α-cristobalite SiO₂(101) surface with 4.9 single silanol groups per nm², band of the bend of OH bonded to Si (mixed with the Si-O stretch of OH bonded to Si; motion of the slab's own bonds; the lower in wavenumber of 2 such; one mode per cell) at the reacting site after the step O-Ru(C5H5)* + H2O → O-Ru(OH)* + CpH (earlier: RuCp2 binds at O-H and loses Cp as CpH), simulation cell of 1.6 nm² by PBEsol (remark: not checked against measurements; the product may have lower forms) → infrared intensity per cell for polarization perpendicular to the surface 79 km/mol